First-principles data

1. amorphous TiO2 with 4.1 OH per nm², tetrakis(dimethylamido)hafnium adsorbed on a full inhibitor layer of trimethoxy(propyl)silane (bound by Si(nPr)(OMe)3 + H* → SiC5H13O2* + CH4O; 2.0 per nm²), 1.46 nm² cell: r²SCAN+rVV10 (remark: one patch of a glass that a learned potential made) shortest distance from the molecule's N to an inhibitor's H 2.55 Å, vertical distance of the precursor's Hf above the undisturbed layer's highest heavy atom 0.2 Å, Bader charge of the adsorbate 0.03 e
2. clean (110) facet of W, tetrakis(dimethylamido)hafnium adsorbed on a full inhibitor layer of benzotriazole (bound by benzotriazole → C6H5N3*; 2.0 per nm²), slab cell with a surface area of 1.48 nm²: r²SCAN+rVV10 shortest distance from the molecule's N to an inhibitor's H 2.35 Å, vertical distance of the precursor's Hf above the undisturbed layer's highest heavy atom 1.6 Å, Bader charge of the adsorbate 0.02 e
3. amorphous Si3N4 film surface with NH2 and NH site densities of 4.3 and 4.3 nm⁻², respectively, (cyclopentadienyl)tris(dimethylamido)hafnium adsorbed on a full inhibitor layer of methanesulfonic acid (bound by MeSO3H + NH2* → CH3SO3* + NH3; 3.4 per nm²), slab cell with a surface area of 1.16 nm²: r²SCAN+rVV10 (remark: one patch of a glass that a learned potential made; the slab has a lower form) shortest distance from the molecule's N to an inhibitor's H 2.39 Å, vertical distance of the precursor's Hf above the undisturbed layer's highest heavy atom 2.8 Å, Bader charge of the adsorbate 0.04 e
4. clean (111) facet of Cu, tetrakis(dimethylamido)hafnium adsorbed on a full inhibitor layer of trichloro(propyl)silane (bound by Si(nPr)Cl3 → SiC3H7Cl2* + Cl*; 2.0 per nm²), slab cell with a surface area of 1.48 nm²: r²SCAN+rVV10 shortest distance from the molecule's N to an inhibitor's H 2.61 Å, vertical distance of the precursor's Hf above the undisturbed layer's highest heavy atom 2.7 Å, Bader charge of the adsorbate 0.04 e
5. a-HfO2 with an OH site density of 6.7 sites/nm², tetrakis(dimethylamido)hafnium adsorbed on a full inhibitor layer of methanesulfonic acid (bound by MeSO3H + OH* → CH3SO3* + H2O; 4.2 per nm²), less one molecule per cell,, slab cell with a surface area of 1.19 nm²: r²SCAN+rVV10 (remark: one patch of a glass that a learned potential made; the reference layer relaxed to a lower form) shortest distance from the molecule's N to an inhibitor's H 2.32 Å, vertical distance of the precursor's Hf above the undisturbed layer's highest heavy atom 1.6 Å, Bader charge of the adsorbate 0.04 e
6. a-SiO2 with an OH site density of 4.1 sites/nm², (ethylcyclopentadienyl)(pyrrolyl)ruthenium adsorbed on a full inhibitor layer of acetic acid (bound by AcOH + OH* → C2H3O2* + H2O; 3.4 per nm²), slab cell with a surface area of 1.45 nm²: r²SCAN+rVV10 (remark: one patch of a glass that a learned potential made; the slab has a lower form) shortest distance from the molecule's N to an inhibitor's H 2.40 Å, vertical distance of the precursor's Ru above the undisturbed layer's highest heavy atom 0.1 Å, Bader charge of the adsorbate 0.03 e
7. a-Ta2O5 with an OH site density of 4.7 sites/nm², tetrakis(dimethylamido)hafnium adsorbed on a full inhibitor layer of butylphosphonic acid (bound by BuPO3H2 + OH* → PC4H10O3* + H2O; 4.7 per nm²), less one molecule per cell,, slab cell with a surface area of 1.27 nm²: r²SCAN+rVV10 (remark: one patch of a glass that a learned potential made; the reference layer relaxed to a lower form; the slab has a lower form) shortest distance from the molecule's N to an inhibitor's H 1.65 Å, vertical distance of the precursor's Hf above the undisturbed layer's highest heavy atom 0.1 Å, Bader charge of the adsorbate 0.11 e